| Compound | Space group | System | Method | Remark | Result |
|---|---|---|---|---|---|
| the reaction CHCHCHCH* → CHCHCHC* + H* on Mo(110) | - | - | harmonic transition-state theory on RPBE//rev-vdW-DF2 | - | log10 k_fwd (s⁻¹) at 200 °C 8.5; log10 k_fwd (s⁻¹) at 300 °C 9.4; log10 k_fwd (s⁻¹) at 400 °C 10.0; common logarithm of the rate constant of the back reaction in s⁻¹ per site, at 300 °C and unit coverages 5.6 |
| SiPh(OMe)3 adsorbed on amorphous Al2O3 with 7.2 OH per nm² | - | coverage 0.45 per nm², intact | ωB97M-V//r2SCAN+rVV10 | not checked against measurements; one small patch, and a learned potential made the glass; the surface is metastable, as it has a lower form | ΔE_ads (negative means binding) -1.79 eV |
| cubic intermetallic Li₂IrIn | No. 216 | - | PBEsol + Boltzmann transport with electron-phonon scattering | the same calculation in r2SCAN missed its lab check on Hall coefficients for a constant mean free path | 295 K ordinary Hall coeff. (low field, − for electrons, + for holes) 1.13 ×10⁻¹⁰ m³/C; 295 K carrier Hall mobility (phonon scattering only) 15 cm2/V·s |
| β-Si3N4(0001) with 6.0 NH2 and 6.0 NH per nm² | - | etch step (*N)2(*NH)SiH + HF(g) + H2O(g) → (*N)2(*NH)SiF + H2(g) + H2O(g) (HF replacing H, with H2O as the proton's relay), 1.50 nm² cell | RPBE//r2SCAN+rVV10 | r2SCAN+rVV10 missed its lab check on barriers; a higher saddle may lie on the way | reaction barrier measured from the adsorbed initial state 1.97 eV; barrier height relative to the separated reactants 1.39 eV; reverse activation barrier with respect to the adsorbed final state 2.82 eV |
| fluorinated monoclinic HfO2(-111), with 18.3 F per nm² | - | reaction Hf(C2H5)* + 3 F* → Hf vacancy + HfF3(C2H5)(g) at a top Hf atom (originally bonded to already come out onto the surface, 6.3 Å from its site, and has 6 F), in a rebuilt form of the surface, 1.31 nm² cell | ωB97M-V//r2SCAN+rVV10 | not checked against measurements; the surface has many rebuilt forms, and lower ones may exist; the surface is metastable, as it has a lower form | ΔE_des of the etch product 2.93 eV |
| non-crystalline Ga-Zn oxide of metal composition Ga:Zn = 1:2 | - | Zn atom (bonded to 4 O; 2.96 Å from the defect) at an O vacancy holding one H (charge -1; as H on metal; the missing O was bonded to 1 Ga and 3 Zn; nearest metals Zn at 1.5 Å, Zn at 1.6 Å, Zn at 1.8 Å, Zn at 2.0 Å and Zn at 3.3 Å) | r2SCAN | such values missed their lab check; a learned potential made the glass; metals trap two of the electrons, and in HSE06 such forms are almost never as stable as charge +1 | ⁶⁷Zn NQCC (C_Q) 20.6 MHz; EFG tensor asymmetry 0.84 |
| H_i in a-InGaZnO₄ (quench rate 270 K/ps) | - | 168-atom sample no. 3 | r2SCAN | a learned potential made the glass; not checked against measurements; the RPA puts such levels lower in energy | depth of the (+1/-1) level below the conduction band edge with each charge state at its most stable site and only the hydride counted at -1 -1.15 eV |
| amorphous In-Ga-Zn oxide (In:Ga:Zn = 2:2:1) | - | O atom (bonded to 2 Ga and 1 Zn; 2.61 Å from the defect) at interstitial H (charge +1; as a hydroxyl; nearest metals Ga at 2.5 Å, In at 2.7 Å, Ga at 2.8 Å, Zn at 2.8 Å and In at 2.9 Å) | r2SCAN | not checked against measurements; a learned potential made the glass; without the cell's charged background, about 0.2 eV higher per unit of positive charge; with the core hole its sign may differ | O 1s binding energy shift without final-state effects, relative to the O average in the defect-free film 0.17 eV; initial-state O 1s core-level binding energy shift relative to the same atom in the defect-free structure 0.30 eV |
| orthorhombic intermetallic LaNi | No. 63 | r2SCAN structure, axes a < c < b | r2SCAN + SOC | - | a-axis ρ₀λ figure of merit in the constant-mean-free-path approximation 11.4 ×10⁻¹⁶ Ω m²; ρ₀λ product along b (constant mean free path approximation) 20.6 ×10⁻¹⁶ Ω m²; (ρ₀λ)_c, constant mean free path 8.88 ×10⁻¹⁶ Ω m²; ρ·λ (constant-MFP model, with ρ taken as 3/Tr σ) 12.1 ×10⁻¹⁶ Ω m² |
| antipolar orthorhombic Pbca Hf₀.₅Zr₀.₅O₂ with cation fractions of 12.5% yttrium and 12.5% niobium | - | stress-free, one quasi-random Hf12Zr12Y4Nb4O64 cell | LDA | not checked against measurements | energy relative to the polar orthorhombic Pca2_1 phase -13.2 meV per formula unit |
| α-quartz SiO2 | P3221 | Mg on Si's site, charge -1, spin 1/2, about C1 symmetry, nucleus: Si with 4 O at 1.60 to 1.62 Å, 3.5 Å from the atom with the most spin | PBEsol on HSE06 geometries | HSE06, which gave the structure, may spread the hole too far | spin density integrated over the atom's Voronoi cell 0.000 electrons |
| S_N at the 180° domain wall parallel to (101̄0) in hexagonal wurtzite AlN | - | the zigzag inversion boundary IDB*, charge +1, one defect per 93 Å² of wall | HSE06 on r2SCAN+rVV10 geometries | not checked against measurements; uncorrected for its images' field, which can attract the wall | unsigned energy difference of the defect between the two domains 0.000 eV |
| gas-phase ligand exchange WH2Cp2 + AlCl3 → WHCp2Cl + AlHCl2 | - | - | r2SCAN-D4//ωB97X-D3(BJ) | not checked against measurements; the saddle lies below the separated products | singlet TS enthalpy relative to isolated reactants (T = 298 K) 33.7 kJ/mol |
| orthorhombic intermetallic LaIrIn₂ | No. 63 | r2SCAN structure, axes a < c < b | HSE06 | - | average Fermi velocity 6.35 ×10⁵ m/s |
| amorphous In-Ga oxide (In:Ga = 1:1) | - | O atom (bonded to 3 In and 1 Ga at 1.82 to 2.39 Å), defect-free, quenched sample 2 | HSE06 on r2SCAN geometries | such values missed their lab check; a learned potential made the glass; the sign means little, as η is near 1 | NQCC C_Q for ¹⁷O -1.60 MHz |
| cubic ZrB₁₂ (zirconium boride) | No. 225 | r2SCAN structure | r2SCAN | - | ρ₀λ product (constant mean free path approximation) 13.1 ×10⁻¹⁶ Ω m² |